DFT results

Q: What does r2SCAN+rVV10 give for trigonal Mg2Sb4SiI8 (P3m1, trigonal)?
A: The modulus of rigidity is 9 GPa and the Young modulus is 23 GPa.

Task: estimate the r2SCAN result for CaSc3Rh8Ga4 (Pm-3m).
Answer: incompressibility 166 GPa